DFT results

r2SCAN meta-GGA gives orthorhombic NiPt2Si6 in Immm a formation energy of -0.4 eV per atom. r2SCAN meta-GGA gives tetragonal CeCo2P2 in P4/nmm a density of 7.48 g/cm³, an energy above competing phases of -43 meV/atom, a cohesive energy of 5.07 eV/atom and a states at Fermi level of 0.39 per eV per atom. r2SCAN meta-GGA gives orthorhombic PdGe a magnetic moment of 0.0 μB per atom. r2SCAN meta-GGA gives BeTiN2 in Pnma a calculated band gap of 1.6 eV.